When Mg6N3I2Br [P-3m1] is calculated with DD-RSH-CAM with spin-orbit coupling, the computed excess of the least direct gap over the band gap by DD-RSH-CAM is 0.00 eV. When Mg7CuO8 [P4/mmm] is calculated with r2SCAN+U (remark: the magnetic order is undecided), the net magnetic moment is 0.00 μB per atom. When Rh4GeAs3 [Pm] is calculated with linear response in r2SCAN, the electron-phonon coupling λ in r2SCAN is 0.55. When TcMoHf [Cmcm] is calculated with r2SCAN+rVV10, the shear modulus is 51 GPa and the Young's modulus is 143 GPa. When Ru2BaGe2 [Fddd] is calculated with r²SCAN, the density is 7.44 g/cm³, the energy above competing phases is -124 meV/atom, the cohesive energy is 5.01 eV/atom and the states at Fermi level is 0.27 per eV per atom. When KYTe2O6 [Pnma] is calculated with r²SCAN, the formation energy is -2.04 eV per atom. We ran r²SCAN on Sc3MgAg4 [Im-3m] and found that its volume is 19.5 Å³ per atom. We ran r²SCAN on ordered Cd0.8Zn0.2S(010) surface [Cmc21] and found that its ionization potential is 6.19 eV. When GaInCu2Te4 [I-4] is calculated with strained cells' levels (r2SCAN, without spin-orbit coupling), the holes' deformation potential is 2.3 eV. When Mn2MoB4 [Immm] is calculated with r²SCAN, the width of the hyperbolic range of photon energy is 0.00 eV, the chroma C* is 2, the lightness L* is 78, the redness a* is 0.00, the yellowness b* is 2 and the least plasma energy over polarisations is 4.20 eV. We ran r²SCAN on Zn2SrO3 [Cmc21] and found that its volume is 14.2 Å³ per atom. We ran r2SCAN+rVV10 on Al2Co3Fe [P4/mmm] and found that its formation energy is -0.42 eV per atom. When Al2ZnNi5(110) surface [Cmmm] (NSP calculation) is calculated with r²SCAN, the surface energy is 2.23 J/m². We ran HSE06 on MoSc6O12 [R-3] and found that its formation energy is -3.34 eV per atom. When NiMgF6 [R-3] is calculated with r2SCAN+U, the volume is 11.0 Å³ per atom. We ran r²SCAN on wurtzite MgTe and found that its lattice thermal conductivity along a at 300 K by the Boltzmann equation in r2SCAN is 15.07 W/(m K), its lattice thermal conductivity along b at 300 K by the Boltzmann equation in r2SCAN is 15.07 W/(m K), its lattice thermal conductivity along c at 300 K by the Boltzmann equation in r2SCAN is 18.24 W/(m K), its free path beyond which half of the heat is carried at 300 K by the Boltzmann equation in r2SCAN is 112.5 nm, its mean lattice thermal conductivity with one isotope of each element at 300 K by the Boltzmann equation in r2SCAN is 17.00 W/(m K) and its share of the heat-carrying phonons' scattering that is by four-phonon collisions at 300 K by the Boltzmann equation in r2SCAN is 21.0 %.